Calculated properties

| crystal | symmetry | system | measured | functional | remark | electron work function [eV] |
|---|---|---|---|---|---|---|
| (0001)-oriented Co₂Si₃ surface | #164 | slab thickness = 4.6 Å | - | r²SCAN | doubtful: a missing or small moment may come from starting with too little spin, or none | 4.8 |
| (101)-oriented MoRu₃Si₂ surface | #123 | slab thickness = 11.0 Å | - | r2SCAN+rVV10 | - | 4.4 |
| (112̄0)-oriented HfZrO surface | #156 | slab thickness = 8.1 Å | - | GGA-PBEsol | - | 3.1 |
| (110)-oriented HfGe surface | #63 | slab thickness = 10.4 Å | - | HSE | - | 3.1 |
| (101)-oriented Nb₅CrMn₄ surface | #123 | slab thickness = 11.9 Å | - | HSEsol | - | 4.0 |
| (010)-oriented CrRu₅ surface | #8 | slab thickness = 4.0 Å | - | GGA-PBEsol | - | 4.5 |
| Ru2Ir3Zn | P4/mmm | (110) surface, 3.8 Å film | - | HSEsol | - | 5.3 |
| (110)-oriented BaPdZnSb₂ surface | #129 | slab thickness = 9.5 Å | - | GGA-PBEsol | - | 3.6 |
| (010)-oriented Zr₂Ti₃N₅ surface | #71 | slab thickness = 8.8 Å | - | r²SCAN | - | 2.4 |
| CoNi | P-6m2 | (11-20) surface, 7.3 Å film | - | BEEF-vdW | - | 4.6 |
| (112̄0)-oriented MoRuGe surface | #187 | slab thickness = 6.3 Å | - | r2SCAN+D3(BJ)+SOC | - | 4.6 |
| (001)-oriented VMo₂ surface | #139 | slab thickness = 4.6 Å | - | rev-vdW-DF2 | - | 4.2 |
| (110)-oriented Ti₄MnRh₃ surface | #123 | slab thickness = 8.4 Å | - | GGA-PBEsol | - | 4.4 |
| YIr4Ga6 | - | (001) film, about 9 Å thick (on the ordered crystal's own axes) | - | r²SCAN | - | 4.7 |
| Rh3Co4 | R-3m | (11-20) surface, 5.2 Å film | - | r²SCAN | - | 4.4 |
| CaYIr | - | (110) film, about 7 Å thick, with La for the outermost Ca | - | vdW-DF2 | - | 2.6 |
| (101̄0)-oriented La₆In₂Al surface | #189 | slab thickness = 21.9 Å | - | r2SCAN+SOC | - | 2.7 |
| Ga5PAs2Sb2 | I-4m2 | (100) surface, 6.2 Å film | - | GGA-PBEsol | doubtful | 4.7 |
| (100)-oriented anti-ThCr2Si2-type Gd₂BiO₂ surface | - | slab thickness = 5.8 Å | - | HSE | doubtful | 2.8 |
| C40 TaSi2 | P6422 | (11-20) surface, 7.9 Å film | TaSi2 (P6222): work function 4.71 eV (298 K) | HSEsol | - | 4.4 |
| SiBiTe₃ | - | Bi-site Sn (SnBi) in a sheet, 25% Sn doping | - | r²SCAN | - | 5.0 |
| SrAu₂AgGe | - | (010) slab, ~9 Å thick ({100} of the parent tetragonal lattice), outermost Ge replaced by Si | - | SOGGA | - | 3.6 |
| YAu4 | C2/m | (110) surface, 10.6 Å film | - | r2SCAN+SOC | - | 4.8 |
| YSc2Sb3 | - | (100) film, about 8 Å thick ({110} on the underlying cubic axes) | - | GGA-PBEsol | - | 4.1 |
| Pd₄Si | - | (101) slab, ca. 9 Å thick | - | GGA-PBEsol | - | 4.9 |
| (101̄0)-oriented CoNi₃ surface | #166 | slab thickness = 4.2 Å | - | HSE | doubtful: the cells may be in different spin or electronic states, so their differences needn't come from the stated change | 4.3 |
| MoVS₃Se | - | ultrathin sheet | - | r2SCAN+SOC | doubtful | 6.1 |
| Ni3AgSn3 | Cm | (010) surface, 8.2 Å film | - | WC | - | 4.3 |
| (100)-oriented NbW₄Mo surface | #12 | slab thickness = 15.5 Å | - | r2SCAN+SOC | - | 4.3 |
| TiPtNiZn | I-4m2 | (100) surface, 7.6 Å film | - | WC | - | 4.2 |
| (110)-oriented AuGa surface | #62 | slab thickness = 6.2 Å | - | SG4 | - | 4.3 |
| Sc3Zr | P4/mmm | (110) surface, 9.0 Å film | - | r²SCAN | - | 2.9 |